At the rev-vdW-DF2 level, atomically adsorbed hydrogen on the Si termination of tetragonal WSi2(112) after preadsorption of 9.6 Si atoms per nm² (simulation cell of 1.24 nm² in the surface plane) (remark: the surface itself rearranges) shows a d(H_ads–Si_surf), shortest of 1.50 Å.
At the rev-vdW-DF2 level, atomic hydrogen adsorbed on the Si-terminated (10-12) surface of NbSi2 with 7.8 preadsorbed CH3 per nm² (simulation cell of 1.53 nm² in the surface plane) (remark: the surface itself rearranges; may include a further rebuilding of the surface) shows a d(H_ads–Si_surf), shortest of 1.60 Å and a d(H_ads–Nb_surf), shortest of 1.97 Å.
According to rev-vdW-DF2, H_ad on the Si-terminated TaSi2(10-12) slab already carrying 7.9 Br adatoms per nm² (simulation cell of 1.53 nm² in the surface plane) (remark: the surface itself rearranges; the layer has a lower arrangement that the search missed; may include a further rebuilding of the surface) has a d(H_ads–Si_surf), shortest of 1.71 Å and a d(H_ads–Ta_surf), shortest of 1.90 Å.